Calculated properties

lutetium copper silicide Lu₃Cu₄Si₄ (Immm, no. 71), (1 2 1) surface plane, outermost layer Cu, subsurface Si
functional: r²SCAN
Cu surface-atom displacement along the outward normal, referenced to the slab center: -0.23 Å

tetragonal Mo₂N(0 0 1) slab, outermost layer Mo, subsurface N
functional: r²SCAN
Mo surface-atom displacement along the outward normal, referenced to the slab center: -0.12 Å

sillenite-type Bi₁₂O₂₀Si(1 1 0) slab, outermost layer Bi, subsurface 3 O
functional: r²SCAN
Bi surface-atom displacement along the outward normal, referenced to the slab center: -0.30 Å

copper chromium hafnium sulfide CuCrHfS₄ (Imma, no. 74), (1 1 0) surface plane, outermost layer a half-occupied layer of Cu, subsurface S
functional: r²SCAN
Cu surface-atom displacement along the outward normal, referenced to the slab center: -1.67 Å

Pt2CuAl (P4/mmm), (001) surface, ending in half a plane of Pt over CuAl
functional: r²SCAN
Pt surface-atom displacement along the outward normal, referenced to the slab center: -0.20 Å

ilmenite-type CuO₃V(202̄5) slab (R3̄, no. 148), outermost layer 2 O, subsurface Cu
functional: r²SCAN
O surface-atom displacement along the outward normal, referenced to the slab center: -0.05 Å

Ag2ZnZr2F14 (C2/m), (100) surface, ending in AgF3 over Zr
functional: r²SCAN
Ag surface-atom displacement along the outward normal, referenced to the slab center: -0.38 Å

Na₆(PO₄)₂·H₂O(1 0 1) slab (C2/c, no. 15), outermost layer NaO, subsurface Na
functional: r²SCAN
Na surface-atom displacement along the outward normal, referenced to the slab center: -0.04 Å
O surface-atom displacement along the outward normal, referenced to the slab center: 0.10 Å

paolovite (Pd₂Sn), (0 0 1) surface plane, outermost layer Pd, subsurface Sn
functional: r²SCAN
Pd surface-atom displacement along the outward normal, referenced to the slab center: -0.22 Å

intermetallic Nb₄RhPt₃(2 0 1̄) slab (C2/m, no. 12), outermost layer a half-occupied layer of Pt, subsurface Nb, Pt, Nb and Rh
functional: r²SCAN
Pt surface-atom displacement along the outward normal, referenced to the slab center: -0.17 Å

intermetallic La₅Ni₂Al₃(1 1 0) slab (Cmcm, no. 63), outermost layer La, subsurface La₂Al
functional: r²SCAN
La surface-atom displacement along the outward normal, referenced to the slab center: -0.04 Å

potassium copper arsenide KCu₄As₂ (R3̄m, no. 166), (011̄2) surface plane, outermost layer a half-occupied layer of K, subsurface Cu
functional: r²SCAN
K surface-atom displacement along the outward normal, referenced to the slab center: 0.18 Å

niobium telluride Nb₂Te (P4/nmm, no. 129), (0 0 1) surface plane, outermost layer Te, subsurface Nb
functional: r²SCAN+rVV10
Te surface-atom displacement along the outward normal, referenced to the slab center: 0.01 Å

silver nickel fluoride AgNiF₅ (C2/c, no. 15), (1 0 0) surface plane, outermost layer F, subsurface F and AgNiF
functional: r²SCAN+U
F surface-atom displacement along the outward normal, referenced to the slab center: 0.02 Å

Nb7P4 (C2/m), (31-3) surface, ending in NbP over P
functional: r²SCAN
Nb surface-atom displacement along the outward normal, referenced to the slab center: -0.13 Å
P surface-atom displacement along the outward normal, referenced to the slab center: -0.02 Å

nickel gold silicide Ni₄Au₂Si₇ (C2/m, no. 12), (0 1 0) surface plane, outermost layer Ni₄Au₂Si₇, subsurface Ni₄Au₂Si₇
functional: r²SCAN
Si surface-atom displacement along the outward normal, referenced to the slab center: 0.02 Å
Ni surface-atom displacement along the outward normal, referenced to the slab center: -0.01 Å
Au surface-atom displacement along the outward normal, referenced to the slab center: -0.29 Å

CoGeS (P21/c), (001) surface, ending in Ge over S
functional: r²SCAN
Ge surface-atom displacement along the outward normal, referenced to the slab center: -0.40 Å

strontium molybdenum nitride Sr₃MoN₄ (C2/c, no. 15), (0 0 1) surface plane, outermost layer Sr, subsurface N
functional: r²SCAN
Sr surface-atom displacement along the outward normal, referenced to the slab center: -0.14 Å

intermetallic Sc₂RuAl₃(101̄0) slab (P6₃/mmc, no. 194), outermost layer Sc₂Al, subsurface 2 Al
functional: r²SCAN
Al surface-atom displacement along the outward normal, referenced to the slab center: 0.04 Å
Sc surface-atom displacement along the outward normal, referenced to the slab center: -0.16 Å

calcium lanthanum selenide CaLa₂Se₄ (I4̄2d, no. 122), (1 0 0) surface plane, outermost layer a half-occupied layer of Ca, subsurface 2 Se
functional: r²SCAN+rVV10
Ca surface-atom displacement along the outward normal, referenced to the slab center: -0.36 Å

KVO₂(SO₄)·3H₂O(0 0 1) slab (P2₁, no. 4), outermost layer OH, subsurface O
functional: r²SCAN
H surface-atom displacement along the outward normal, referenced to the slab center: -0.08 Å
O surface-atom displacement along the outward normal, referenced to the slab center: 0.06 Å

ordered Mg₀.₇₅Zn₀.₂₅O(0 0 1) slab (Pmmm, no. 47), outermost layer a half-occupied layer of ZnO, subsurface MgO
functional: r²SCAN
Zn surface-atom displacement along the outward normal, referenced to the slab center: -0.18 Å
O surface-atom displacement along the outward normal, referenced to the slab center: -0.10 Å

rhodium palladium phosphide RhPdP (Pnma, no. 62), (1 0 1) surface plane, outermost layer Pd, subsurface P
functional: r²SCAN
Pd surface-atom displacement along the outward normal, referenced to the slab center: -0.18 Å

MgV2O5 (Cmcm), (001) surface, ending in O over V
functional: r²SCAN+U
O surface-atom displacement along the outward normal, referenced to the slab center: -0.02 Å